Simulation summary

Li₂CeN₂ (P-3m1, No. 164); r2SCAN+SOC (remark: The undoped crystal's own electrons and holes change the coefficient by 10 μV/K or more up to 10¹⁸ per cm³ at 900 K, and the second set's often at heavier doping and lower temperature too. Those values hang on the gap, and on giving electrons and holes the same relaxation time. r2SCAN usually makes a gap too narrow. HSE06 gives these bands a gap of 2.68 eV); intrinsic Seebeck coefficient at 900 K: 785 μV K⁻¹
BTe (R-3m, No. 166); r2SCAN+rVV10; mean B on-site force constant: 229 N/m; mean Te on-site force constant: 180 N/m